Calculated properties

Compound, Case, Functional, Remark, Proportion of the conduction-band-edge state localised in layer 2 from the bottom [%], Proportion of the conduction-band-edge state localised in layer 3 from the bottom [%]
"stack of α-In2Se3 (fourfold side down), α-In2Se3 (fourfold side down) and α-In2Se3 (fourfold side up) (bottom to top) in AbBcA CbBaC AcBbA stacking", "registry given bottom first, anions in caps", r2SCAN+rVV10, "not checked against measurements; rough, as the gap is nearly or fully closed", 8, 1